DFT results

[PBEsol at r2SCAN's lattice] 3C-SiC, H at an interstitial site next to substitutional P on the Si site, 3C polytype, charge 0, C3v symmetry, local vibrational mode: the highest of 4 found about its light atoms, 2-fold degenerate (remark: the defect has a further local mode, which wasn't calculated): harmonic vibrational frequency = 1417 cm⁻¹
[r2SCAN] hexagonal La₂O₃, H at an interstitial site next to substitutional Hf on the La site, charge 0, at a 4-fold site of O, Cs symmetry, local vibrational mode: the highest of 5: harmonic vibrational frequency = 1083 cm⁻¹, harmonic vibrational frequency (70-site supercell, single k-point) = 1082 cm⁻¹, harmonic vibrational frequency of the deuterated defect (H → D) = 781 cm⁻¹